First-principles data

* reaction MoCp2Cl2(g) + 10/3 O3(g) → Mo(s) + Cl2(g) + 10 CO(g) + 5 H2(g): CCSD(T) with measured sublimation enthalpies reaction enthalpy at 298 K -16.89 eV